Simulation summary

Calculations on the gas-phase reaction MoO2Br2 + Si(OSiH3)3 → MoO2Br + SiBr(OSiH3)3 (second reactant: a molecular model of an E′ centre, which is a threefold Si with an unpaired electron; surface modeled: silica) with transition-state theory with Eckart tunneling on PBE0-D3(BJ)//ωB97X-D3(BJ) (remark: not checked against measurements; the pair has a much lower bound form, so the molecule may stay on the site instead; part of the path wasn't followed, so the barrier may be higher; overstated, as the saddle lies below the reactants; another path may be far faster) yield a log10 of the high-pressure-limit rate constant (cm³ molecule⁻¹ s⁻¹) at 100 °C of -13.6, a log10 of the high-pressure-limit rate constant (cm³ molecule⁻¹ s⁻¹) at 200 °C of -14.2, a log10 of the high-pressure-limit rate constant (cm³ molecule⁻¹ s⁻¹) at 300 °C of -14.6 and a log10 of the high-pressure-limit rate constant (cm³ molecule⁻¹ s⁻¹) at 400 °C of -14.8.

Calculations on the gas-phase reaction Si(CH3)3(OCH3) + Si(OH)(NH2)3 → Si(CH3)3(OSi(NH2)3) + CH3OH (second reactant: a molecular model of a silanol on nitride; surface modeled: silicon nitride) with transition-state theory with Eckart tunneling on r²SCAN-D4//ωB97X-D3(BJ) (remark: not checked against measurements) yield a log10 of the high-pressure-limit rate constant (cm³ molecule⁻¹ s⁻¹) at 100 °C of -31.2, a log10 of the high-pressure-limit rate constant (cm³ molecule⁻¹ s⁻¹) at 200 °C of -28.2, a log10 of the high-pressure-limit rate constant (cm³ molecule⁻¹ s⁻¹) at 300 °C of -26.2 and a log10 of the high-pressure-limit rate constant (cm³ molecule⁻¹ s⁻¹) at 400 °C of -24.8.

Calculations on the homogeneous gas reaction in which VOCl$_{3}$ and Zn(C$_{2}$H$_{5}$)$_{2}$ swap ligands to yield VO(C$_{2}$H$_{5}$)Cl$_{2}$ and Zn(C$_{2}$H$_{5}$)Cl with transition-state theory with Eckart tunneling on r²SCAN-D4//ωB97X-D3(BJ) (remark: not checked against measurements) yield a log10 of the high-pressure-limit rate constant (cm³ molecule⁻¹ s⁻¹) at 100 °C of -16.4, a log10 of the high-pressure-limit rate constant (cm³ molecule⁻¹ s⁻¹) at 200 °C of -16.3, a log10 of the high-pressure-limit rate constant (cm³ molecule⁻¹ s⁻¹) at 300 °C of -16.1 and a log10 of the high-pressure-limit rate constant (cm³ molecule⁻¹ s⁻¹) at 400 °C of -16.0.

With transition-state theory with Eckart tunneling on PW6B95-D3(BJ)//ωB97X-D3(BJ), we obtain for the bimolecular gas-phase insertion step SiH$_{2}$ + VOCl$_{3}$ → VO(SiH$_{2}$Cl)Cl$_{2}$ (remark: the same calculation in ωB97M-V missed its lab check on rates; overstated, as the saddle lies below the reactants; may be far slower at low pressure) a log10 of the high-pressure-limit rate constant (cm³ molecule⁻¹ s⁻¹) at 100 °C of -9.4, a log10 of the high-pressure-limit rate constant (cm³ molecule⁻¹ s⁻¹) at 200 °C of -9.8, a log10 of the high-pressure-limit rate constant (cm³ molecule⁻¹ s⁻¹) at 300 °C of -10.3 and a log10 of the high-pressure-limit rate constant (cm³ molecule⁻¹ s⁻¹) at 400 °C of -10.7.

With transition-state theory with Eckart tunneling on r²SCAN-D4//ωB97X-D3(BJ), we obtain for the gas-phase silylation reaction MoO$_{2}$Br$_{2}$ + SiHCl$_{3}$ → MoO$_{2}$(SiCl$_{3}$)Br + HBr (remark: not checked against measurements) a log10 of the high-pressure-limit rate constant (cm³ molecule⁻¹ s⁻¹) at 100 °C of -37.8, a log10 of the high-pressure-limit rate constant (cm³ molecule⁻¹ s⁻¹) at 200 °C of -32.8, a log10 of the high-pressure-limit rate constant (cm³ molecule⁻¹ s⁻¹) at 300 °C of -29.6 and a log10 of the high-pressure-limit rate constant (cm³ molecule⁻¹ s⁻¹) at 400 °C of -27.3.

With transition-state theory with Eckart tunneling on PW6B95-D3(BJ)//ωB97X-D3(BJ), we obtain for the gas-phase reaction SiH$_{3}$N(CH$_{3}$)$_{2}$ + HCOOH → SiH$_{3}$OCHO + HN(CH$_{3}$)$_{2}$ (remark: the same calculation in ωB97M-V missed its lab check on rates; overstated, as the saddle lies below the reactants) a log10 of the high-pressure-limit rate constant (cm³ molecule⁻¹ s⁻¹) at 100 °C of -12.5, a log10 of the high-pressure-limit rate constant (cm³ molecule⁻¹ s⁻¹) at 200 °C of -13.0, a log10 of the high-pressure-limit rate constant (cm³ molecule⁻¹ s⁻¹) at 300 °C of -13.3 and a log10 of the high-pressure-limit rate constant (cm³ molecule⁻¹ s⁻¹) at 400 °C of -13.5.

Calculations on the gas-phase reaction Si(CH3)3(OCH3) + SiH(OSiH3)3 → SiH(CH3)3 + Si(OCH3)(OSiH3)3 (second reactant: a molecular model of a hydride; surface modeled: silica) with transition-state theory with Eckart tunneling on PBE0-D3(BJ)//ωB97X-D3(BJ) (remark: not checked against measurements) yield a log10 of the high-pressure-limit rate constant (cm³ molecule⁻¹ s⁻¹) at 100 °C of -30.9, a log10 of the high-pressure-limit rate constant (cm³ molecule⁻¹ s⁻¹) at 200 °C of -27.9, a log10 of the high-pressure-limit rate constant (cm³ molecule⁻¹ s⁻¹) at 300 °C of -25.9 and a log10 of the high-pressure-limit rate constant (cm³ molecule⁻¹ s⁻¹) at 400 °C of -24.5.

With transition-state theory with Eckart tunneling on PW6B95-D3(BJ)//ωB97X-D3(BJ), we obtain for the gas-phase silylation reaction In(CH$_{3}$)$_{3}$ + SiH$_{2}$Cl$_{2}$ → In(SiHCl$_{2}$)(CH$_{3}$)$_{2}$ + CH$_{4}$ (remark: not checked against measurements) a log10 of the high-pressure-limit rate constant (cm³ molecule⁻¹ s⁻¹) at 100 °C of -33.0, a log10 of the high-pressure-limit rate constant (cm³ molecule⁻¹ s⁻¹) at 200 °C of -29.3, a log10 of the high-pressure-limit rate constant (cm³ molecule⁻¹ s⁻¹) at 300 °C of -26.8 and a log10 of the high-pressure-limit rate constant (cm³ molecule⁻¹ s⁻¹) at 400 °C of -25.0.

Calculations on the gas-phase reaction CH3C(O)OH + SiCl(OSiH3)3 → HCl + Si(OSiH3)3(OC(O)(CH3)) (second reactant: a molecular model of a chloride; surface modeled: silica) with transition-state theory with Eckart tunneling on PBE0-D3(BJ)//ωB97X-D3(BJ) (remark: not checked against measurements) yield a log10 of the high-pressure-limit rate constant (cm³ molecule⁻¹ s⁻¹) at 100 °C of -26.3, a log10 of the high-pressure-limit rate constant (cm³ molecule⁻¹ s⁻¹) at 200 °C of -24.3, a log10 of the high-pressure-limit rate constant (cm³ molecule⁻¹ s⁻¹) at 300 °C of -22.9 and a log10 of the high-pressure-limit rate constant (cm³ molecule⁻¹ s⁻¹) at 400 °C of -21.9.

Calculations on the gas-phase protolysis NiCp2 + N2H4 → Ni(NH2NH)Cp + CpH with transition-state theory with Eckart tunneling on PBE0-D3(BJ)//ωB97X-D3(BJ) (remark: the same calculation in ωB97M-V missed its lab check on rates; needs a change of spin, so may be far slower) yield a common logarithm of the limiting high-pressure second-order rate constant in cm³/(molecule·s) at 100 °C via the triplet pathway of -30.7, a common logarithm of the limiting high-pressure second-order rate constant in cm³/(molecule·s) at 200 °C via the triplet pathway of -27.1, a common logarithm of the limiting high-pressure second-order rate constant in cm³/(molecule·s) at 300 °C via the triplet pathway of -24.6 and a common logarithm of the limiting high-pressure second-order rate constant in cm³/(molecule·s) at 400 °C via the triplet pathway of -22.9.

Calculations on the gas-phase reaction of Pt(CH$_{3}$)$_{2}$ with CH$_{3}$OH giving the oxidative-addition product PtH(CH$_{3}$O)(CH$_{3}$)$_{2}$ with transition-state theory with Eckart tunneling on PBE0-D3(BJ)//ωB97X-D3(BJ) (remark: the same calculation in ωB97M-V missed its lab check on rates; may be far slower at low pressure) yield a log10 of the high-pressure-limit rate constant (cm³ molecule⁻¹ s⁻¹) at 100 °C of -23.4, a log10 of the high-pressure-limit rate constant (cm³ molecule⁻¹ s⁻¹) at 200 °C of -21.5, a log10 of the high-pressure-limit rate constant (cm³ molecule⁻¹ s⁻¹) at 300 °C of -20.1 and a log10 of the high-pressure-limit rate constant (cm³ molecule⁻¹ s⁻¹) at 400 °C of -19.2.

With transition-state theory with Eckart tunneling on ωB97M-V//ωB97X-D3(BJ), we obtain for the gas-phase ligand exchange Mo(CH2CHCH2)Cp(CO)2 + Zn(C2H5)2 → Mo(C2H5)Cp(CO)2 + Zn(CH2CHCH2)(C2H5) (remark: not checked against measurements) a log10 of the high-pressure-limit rate constant (cm³ molecule⁻¹ s⁻¹) at 100 °C of -32.9, a log10 of the high-pressure-limit rate constant (cm³ molecule⁻¹ s⁻¹) at 200 °C of -29.4, a log10 of the high-pressure-limit rate constant (cm³ molecule⁻¹ s⁻¹) at 300 °C of -27.1 and a log10 of the high-pressure-limit rate constant (cm³ molecule⁻¹ s⁻¹) at 400 °C of -25.5.

Calculations on the homogeneous gas reaction in which WF$_{6}$ and AlH(CH$_{3}$)$_{2}$ swap ligands to yield WHF$_{5}$ and Al(CH$_{3}$)$_{2}$F with transition-state theory with Eckart tunneling on r²SCAN-D4//ωB97X-D3(BJ) (remark: not checked against measurements; overstated, as the saddle lies below the reactants) yield a log10 of the high-pressure-limit rate constant (cm³ molecule⁻¹ s⁻¹) at 100 °C of -13.7, a log10 of the high-pressure-limit rate constant (cm³ molecule⁻¹ s⁻¹) at 200 °C of -13.7, a log10 of the high-pressure-limit rate constant (cm³ molecule⁻¹ s⁻¹) at 300 °C of -13.8 and a log10 of the high-pressure-limit rate constant (cm³ molecule⁻¹ s⁻¹) at 400 °C of -13.7.

Calculations on the gas-phase reaction WCl5 + cyclo[NHSiH2NHSiH2] → W(NHSiH2NHSiH2Cl)Cl4 (second reactant: a molecular model of a silazane ring of two Si; surface modeled: silicon nitride) with transition-state theory with Eckart tunneling on PBE0-D3(BJ)//ωB97X-D3(BJ) (remark: not checked against measurements; a structure keeps a stray imaginary mode; overstated, as the saddle lies below the reactants; strong spin-orbit coupling is left out) yield a log10 of the high-pressure-limit rate constant (cm³ molecule⁻¹ s⁻¹) at 100 °C of -9.6, a log10 of the high-pressure-limit rate constant (cm³ molecule⁻¹ s⁻¹) at 200 °C of -9.6, a log10 of the high-pressure-limit rate constant (cm³ molecule⁻¹ s⁻¹) at 300 °C of -10.0 and a log10 of the high-pressure-limit rate constant (cm³ molecule⁻¹ s⁻¹) at 400 °C of -10.6.

Calculations on the gas-phase reaction HfCp2Cl2 + HOSiH2OSiH2OH → Hf(OSiH2OSiH2OH)Cp2Cl + HCl (second reactant: a molecular model of a pair of neighbouring silanols; surface modeled: silica) with transition-state theory with Eckart tunneling on PBE0-D3(BJ)//ωB97X-D3(BJ) (remark: not checked against measurements; a proton relay through the neighboring OH wasn't searched, and can be far lower; a lower saddle may exist; overstated, as the saddle lies below the reactants) yield a log10 of the high-pressure-limit rate constant (cm³ molecule⁻¹ s⁻¹) at 100 °C of -15.7, a log10 of the high-pressure-limit rate constant (cm³ molecule⁻¹ s⁻¹) at 200 °C of -16.1, a log10 of the high-pressure-limit rate constant (cm³ molecule⁻¹ s⁻¹) at 300 °C of -16.3 and a log10 of the high-pressure-limit rate constant (cm³ molecule⁻¹ s⁻¹) at 400 °C of -16.5.

Calculations on the gas-phase reaction Ru(C2H5)Cp(CO)2 + Si(NH2)4 → Ru(NHSi(NH2)3)(C2H5)(CO)2 + CpH (second reactant: a molecular model of an amino group; surface modeled: silicon nitride) with transition-state theory with Eckart tunneling on PBE0-D3(BJ)//ωB97X-D3(BJ) (remark: not checked against measurements; another of the model's groups binds in the highest saddle, which may lie too low) yield a log10 of the high-pressure-limit rate constant (cm³ molecule⁻¹ s⁻¹) at 100 °C of -28.0, a log10 of the high-pressure-limit rate constant (cm³ molecule⁻¹ s⁻¹) at 200 °C of -25.6, a log10 of the high-pressure-limit rate constant (cm³ molecule⁻¹ s⁻¹) at 300 °C of -24.0 and a log10 of the high-pressure-limit rate constant (cm³ molecule⁻¹ s⁻¹) at 400 °C of -22.8.

With transition-state theory with Eckart tunneling on PBE0-D3(BJ)//ωB97X-D3(BJ), we obtain for the vapor-phase abstraction reaction of HfF$_{4}$ with hydrogen atoms producing HfF$_{3}$ and HF (remark: not checked against measurements; strong spin-orbit coupling is left out) a log10 of the high-pressure-limit rate constant (cm³ molecule⁻¹ s⁻¹) at 100 °C of -22.5, a log10 of the high-pressure-limit rate constant (cm³ molecule⁻¹ s⁻¹) at 200 °C of -19.9, a log10 of the high-pressure-limit rate constant (cm³ molecule⁻¹ s⁻¹) at 300 °C of -18.1 and a log10 of the high-pressure-limit rate constant (cm³ molecule⁻¹ s⁻¹) at 400 °C of -16.9.

With transition-state theory with Eckart tunneling on PW6B95-D3(BJ)//ωB97X-D3(BJ), we obtain for the gas-phase oxidative addition Ru(C2H5)Cp(CO) + H2O → RuH(C2H5)Cp(OH)(CO) (remark: the same calculation in ωB97M-V missed its lab check on rates; may be far slower at low pressure) a log10 of the high-pressure-limit rate constant (cm³ molecule⁻¹ s⁻¹) at 100 °C of -28.7, a log10 of the high-pressure-limit rate constant (cm³ molecule⁻¹ s⁻¹) at 200 °C of -25.5, a log10 of the high-pressure-limit rate constant (cm³ molecule⁻¹ s⁻¹) at 300 °C of -23.3 and a log10 of the high-pressure-limit rate constant (cm³ molecule⁻¹ s⁻¹) at 400 °C of -21.8.

With transition-state theory with Eckart tunneling on CCSD(T)//ωB97X-D3(BJ), we obtain for the gas-phase abstraction SiBr4 + CH3 → SiBr3 + CH3Br (remark: this method's rates of abstraction were about tenfold off measurements; its basis overbinds saddles with such heavy atoms, so the barrier is probably too low) a log10 of the high-pressure-limit rate constant (cm³ molecule⁻¹ s⁻¹) at 100 °C of -25.1, a log10 of the high-pressure-limit rate constant (cm³ molecule⁻¹ s⁻¹) at 200 °C of -22.5, a log10 of the high-pressure-limit rate constant (cm³ molecule⁻¹ s⁻¹) at 300 °C of -20.8 and a log10 of the high-pressure-limit rate constant (cm³ molecule⁻¹ s⁻¹) at 400 °C of -19.6.

Calculations on the homogeneous gas reaction in which WCl$_{6}$ and AlH$_{3}$ swap ligands to yield WHCl$_{5}$ and AlH$_{2}$Cl with transition-state theory with Eckart tunneling on PW6B95-D3(BJ)//ωB97X-D3(BJ) (remark: not checked against measurements; part of the path wasn't followed, so the barrier may be higher) yield a log10 of the high-pressure-limit rate constant (cm³ molecule⁻¹ s⁻¹) at 100 °C of -13.9, a log10 of the high-pressure-limit rate constant (cm³ molecule⁻¹ s⁻¹) at 200 °C of -13.5, a log10 of the high-pressure-limit rate constant (cm³ molecule⁻¹ s⁻¹) at 300 °C of -13.3 and a log10 of the high-pressure-limit rate constant (cm³ molecule⁻¹ s⁻¹) at 400 °C of -13.1.

Calculations on the gas-phase silylation CoCp2 + SiH4 → Co(SiH3)Cp + CpH with transition-state theory with Eckart tunneling on ωB97M-V//ωB97X-D3(BJ) (remark: not checked against measurements; part of the path wasn't followed, so the barrier may be higher; needs a change of spin, so may be far slower) yield a base-10 logarithm of the bimolecular rate constant (cm³ molecule⁻¹ s⁻¹) on the doublet potential energy surface at 100 °C in the high-pressure limit of -32.3, a base-10 logarithm of the bimolecular rate constant (cm³ molecule⁻¹ s⁻¹) on the doublet potential energy surface at 200 °C in the high-pressure limit of -28.2, a base-10 logarithm of the bimolecular rate constant (cm³ molecule⁻¹ s⁻¹) on the doublet potential energy surface at 300 °C in the high-pressure limit of -25.5 and a base-10 logarithm of the bimolecular rate constant (cm³ molecule⁻¹ s⁻¹) on the doublet potential energy surface at 400 °C in the high-pressure limit of -23.6.

With transition-state theory with Eckart tunneling on ωB97M-V//ωB97X-D3(BJ), we obtain for the gas-phase silylation reaction SiBr$_{4}$ + SiH$_{4}$ → SiH$_{3}$SiBr$_{3}$ + HBr (remark: not checked against measurements) a log10 of the high-pressure-limit rate constant (cm³ molecule⁻¹ s⁻¹) at 100 °C of -48.4, a log10 of the high-pressure-limit rate constant (cm³ molecule⁻¹ s⁻¹) at 200 °C of -40.8, a log10 of the high-pressure-limit rate constant (cm³ molecule⁻¹ s⁻¹) at 300 °C of -35.8 and a log10 of the high-pressure-limit rate constant (cm³ molecule⁻¹ s⁻¹) at 400 °C of -32.2.

With transition-state theory with Eckart tunneling on PW6B95-D3(BJ)//ωB97X-D3(BJ), we obtain for the gas-phase reaction AlH(CH$_{3}$)$_{2}$ + N$_{2}$H$_{4}$ → AlH(NH$_{2}$NH)(CH$_{3}$) + CH$_{4}$ (remark: the same calculation in ωB97M-V missed its lab check on rates) a log10 of the high-pressure-limit rate constant (cm³ molecule⁻¹ s⁻¹) at 100 °C of -16.6, a log10 of the high-pressure-limit rate constant (cm³ molecule⁻¹ s⁻¹) at 200 °C of -16.2, a log10 of the high-pressure-limit rate constant (cm³ molecule⁻¹ s⁻¹) at 300 °C of -15.8 and a log10 of the high-pressure-limit rate constant (cm³ molecule⁻¹ s⁻¹) at 400 °C of -15.5.

Calculations on the gas-phase reaction MoO2Br2 + SiCl(OSiH3)3 → MoO2BrCl + SiBr(OSiH3)3 (second reactant: a molecular model of a chloride; surface modeled: silica) with transition-state theory with Eckart tunneling on ωB97M-V//ωB97X-D3(BJ) (remark: not checked against measurements) yield a log10 of the high-pressure-limit rate constant (cm³ molecule⁻¹ s⁻¹) at 100 °C of -33.6, a log10 of the high-pressure-limit rate constant (cm³ molecule⁻¹ s⁻¹) at 200 °C of -30.2, a log10 of the high-pressure-limit rate constant (cm³ molecule⁻¹ s⁻¹) at 300 °C of -28.0 and a log10 of the high-pressure-limit rate constant (cm³ molecule⁻¹ s⁻¹) at 400 °C of -26.3.

With transition-state theory with Eckart tunneling on PBE0-D3(BJ)//ωB97X-D3(BJ), we obtain for the gas-phase abstraction MoF6 + CH3 → MoF5 + CH3F (remark: not checked against measurements) a log10 of the high-pressure-limit rate constant (cm³ molecule⁻¹ s⁻¹) at 100 °C of -12.4, a log10 of the high-pressure-limit rate constant (cm³ molecule⁻¹ s⁻¹) at 200 °C of -12.2, a log10 of the high-pressure-limit rate constant (cm³ molecule⁻¹ s⁻¹) at 300 °C of -12.1 and a log10 of the high-pressure-limit rate constant (cm³ molecule⁻¹ s⁻¹) at 400 °C of -11.9.

Calculations on the gas-phase reaction of RuH$_{2}$(PF$_{3}$)$_{3}$ with H$_{2}$ giving the oxidative-addition product RuH$_{4}$(PF$_{3}$)$_{3}$ with transition-state theory with Eckart tunneling on PW6B95-D3(BJ)//ωB97X-D3(BJ) (remark: the same calculation in ωB97M-V missed its lab check on rates; in ωB97M-V at 300 °C it's limited by collisions, so only an upper bound; overstated, as the saddle lies below the reactants; may be far slower at low pressure) yield a log10 of the high-pressure-limit rate constant (cm³ molecule⁻¹ s⁻¹) at 100 °C of -8.8, a log10 of the high-pressure-limit rate constant (cm³ molecule⁻¹ s⁻¹) at 200 °C of -8.9, a log10 of the high-pressure-limit rate constant (cm³ molecule⁻¹ s⁻¹) at 300 °C of -9.2 and a log10 of the high-pressure-limit rate constant (cm³ molecule⁻¹ s⁻¹) at 400 °C of -9.5.

Calculations on the gas-phase silylation reaction MoBr$_{4}$ + SiH$_{4}$ → Mo(SiH$_{3}$)Br$_{3}$ + HBr with transition-state theory with Eckart tunneling on PW6B95-D3(BJ)//ωB97X-D3(BJ) (remark: not checked against measurements) yield a log10 of the high-pressure-limit rate constant (cm³ molecule⁻¹ s⁻¹) at 100 °C of -29.7, a log10 of the high-pressure-limit rate constant (cm³ molecule⁻¹ s⁻¹) at 200 °C of -26.0, a log10 of the high-pressure-limit rate constant (cm³ molecule⁻¹ s⁻¹) at 300 °C of -23.5 and a log10 of the high-pressure-limit rate constant (cm³ molecule⁻¹ s⁻¹) at 400 °C of -21.7.

With transition-state theory with Eckart tunneling on PW6B95-D3(BJ)//ωB97X-D3(BJ), we obtain for the gas-phase reaction Ru(chd)(CO)2 + Si(OH)(OSiH3)3 → RuH(OSi(OSiH3)3)(chd)(CO)2 (second reactant: a molecular model of a lone silanol; surface modeled: silica; chd: 1,3-cyclohexadiene) (remark: not checked against measurements; part of the path wasn't followed, so the barrier may be higher) a log10 of the high-pressure-limit rate constant (cm³ molecule⁻¹ s⁻¹) at 100 °C of -27.1, a log10 of the high-pressure-limit rate constant (cm³ molecule⁻¹ s⁻¹) at 200 °C of -25.2, a log10 of the high-pressure-limit rate constant (cm³ molecule⁻¹ s⁻¹) at 300 °C of -23.9 and a log10 of the high-pressure-limit rate constant (cm³ molecule⁻¹ s⁻¹) at 400 °C of -23.0.

Calculations on the gas-phase reaction Nb(CH$_{3}$)$_{3}$Cl$_{2}$ + HCl → Nb(CH$_{3}$)$_{2}$Cl$_{3}$ + CH$_{4}$ with transition-state theory with Eckart tunneling on CCSD(T)//ωB97X-D3(BJ) (remark: the same calculation in ωB97M-V missed its lab check on rates; its basis overbinds saddles with such heavy atoms, so the barrier is probably too low) yield a log10 of the high-pressure-limit rate constant (cm³ molecule⁻¹ s⁻¹) at 100 °C of -19.1, a log10 of the high-pressure-limit rate constant (cm³ molecule⁻¹ s⁻¹) at 200 °C of -17.9, a log10 of the high-pressure-limit rate constant (cm³ molecule⁻¹ s⁻¹) at 300 °C of -17.0 and a log10 of the high-pressure-limit rate constant (cm³ molecule⁻¹ s⁻¹) at 400 °C of -16.4.

With transition-state theory with Eckart tunneling on PBE0-D3(BJ)//ωB97X-D3(BJ), we obtain for the gas-phase reaction SiH$_{2}$I$_{2}$ + CH$_{3}$OH → SiH$_{2}$IOCH$_{3}$ + HI (remark: the same calculation in ωB97M-V missed its lab check on rates; a lower saddle may exist) a log10 of the high-pressure-limit rate constant (cm³ molecule⁻¹ s⁻¹) at 100 °C of -21.1, a log10 of the high-pressure-limit rate constant (cm³ molecule⁻¹ s⁻¹) at 200 °C of -19.7, a log10 of the high-pressure-limit rate constant (cm³ molecule⁻¹ s⁻¹) at 300 °C of -18.8 and a log10 of the high-pressure-limit rate constant (cm³ molecule⁻¹ s⁻¹) at 400 °C of -18.1.

Calculations on the gas-phase reaction Hf(CH3O)3Cp + cyclo[NHSiH2NHSiH2] → Hf(cyclo[NSiH2NHSiH2])(CH3O)2Cp + CH3OH (second reactant: a molecular model of a silazane ring of two Si; surface modeled: silicon nitride) with transition-state theory with Eckart tunneling on PW6B95-D3(BJ)//ωB97X-D3(BJ) (remark: not checked against measurements; a structure keeps a stray imaginary mode) yield a log10 of the high-pressure-limit rate constant (cm³ molecule⁻¹ s⁻¹) at 100 °C of -22.2, a log10 of the high-pressure-limit rate constant (cm³ molecule⁻¹ s⁻¹) at 200 °C of -21.0, a log10 of the high-pressure-limit rate constant (cm³ molecule⁻¹ s⁻¹) at 300 °C of -20.1 and a log10 of the high-pressure-limit rate constant (cm³ molecule⁻¹ s⁻¹) at 400 °C of -19.5.

With transition-state theory with Eckart tunneling on r²SCAN-D4//ωB97X-D3(BJ), we obtain for the gas-phase reaction of Ni(CO)$_{3}$ with Si$_{2}$H$_{6}$ giving the oxidative-addition product Ni(SiH$_{3}$)$_{2}$(CO)$_{3}$ (remark: the same calculation in ωB97M-V missed its lab check on rates; may be far slower at low pressure) a log10 of the high-pressure-limit rate constant (cm³ molecule⁻¹ s⁻¹) at 100 °C of -14.4, a log10 of the high-pressure-limit rate constant (cm³ molecule⁻¹ s⁻¹) at 200 °C of -14.3, a log10 of the high-pressure-limit rate constant (cm³ molecule⁻¹ s⁻¹) at 300 °C of -14.2 and a log10 of the high-pressure-limit rate constant (cm³ molecule⁻¹ s⁻¹) at 400 °C of -14.1.